DFT results

Calculations on Ga$_{4}$InPd (space group I4/mcm) with r²SCAN yield a 4d orbital population per Pd atom (occupied states) of 9.2, a mean energy of the filled palladium 4d states measured from the Fermi level of -4.17 eV, a 5s orbital population per In atom (occupied states) of 1.0, a mean energy of the filled indium 5s states measured from the Fermi level of -6.07 eV, a 5p orbital population per In atom (occupied states) of 1.9 and a mean energy of the filled indium 5p states measured from the Fermi level of -4.33 eV. With r²SCAN, we obtain for Al$_{2}$Ca$_{8}$Sn (space group Immm) a 3p orbital population per Al atom (occupied states) of 3.8, a mean energy of the filled aluminum 3p states measured from the Fermi level of -1.31 eV, a 5s orbital population per Sn atom (occupied states) of 1.7, a mean energy of the filled tin 5s states measured from the Fermi level of -7.44 eV, a 5p orbital population per Sn atom (occupied states) of 4.4 and a mean energy of the filled tin 5p states measured from the Fermi level of -2.04 eV.